First-principles data

When Si_Al at the (101)[010] symmetric tilt grain boundary in θ-CuAl2 (replacing aluminum 3.5 Å from the grain-boundary plane, one solute atom for every 0.92 nm²) is calculated with r²SCAN (remark: not checked against measurements; a lower structure of the clean boundary exists), the segregation energy E_seg (zero: solute substituting in bulk CuAl2, negative: bound) is -0.06 eV.
When Cl substituting for Cu at the coincidence interface of Al-terminated θ-CuAl2(001) with Ti(0001) (substituting on the most compressed Cu site, one solute atom per 1.08 nm², matched at 3:15 surface cells, rotated by 15°, Ti strained by 0.1% and -3.6%) is calculated with r²SCAN (remark: not checked against measurements; an idealized interface, with no sites tried inside the Ti; the partner has distorted; the host has moments that may be an artifact; the interface was relaxed in a higher electronic state; the solute relaxes over 1 Å off that site), the segregation energy E_seg (zero: solute substituting in bulk CuAl2, negative: bound) is -2.34 eV.